Simulation summary

We ran DSH on gallium oxybromide (GaOBr) (Pmmn) and found that its calculated direct band gap is 5.351 eV.

When intermetallic InScPt₂Ga₂ (P3̄m1) (P = 7.5 GPa) is calculated with revTPSS, the mean density of states in a window of roughly ±0.2 eV centred on EF is 0.422 states/eV per atom.

When intermetallic ReCo₃ (P6₃/mmc) is calculated with DFT (LDA), the magnetic moment per atom is 0.00 μ_B/atom.

We ran DFT (r2SCAN) on intermetallic Ir₂AgCuAl₂ (P4mm) and found that its cell volume per atom is 14.1 A^3/atom.